Computed values

rhombohedral PdNiF$_6$ (palladium nickel fluoride) (R$\bar{3}$, rhombohedral), (10$\bar{1}$0)-oriented surface, film thickness 7.1 Å by HSE12 → maximum local spin moment 1.772 μ_B
orthorhombic intermetallic V$_2$Co$_3$Pt (Cmmm, orthorhombic) by GGA-PBEsol (remark: doubtful: it relaxed to a cell whose proportions differ from the given one's by over 8%) → near-Fermi-level density of states (DOS, window half-width ≈ 0.4 eV) 1.082 states/eV per atom